DFT results

CrPbSe$_{2}$ in Cmcm, orthorhombic by r2SCAN => volume per atom 26 A^3/atom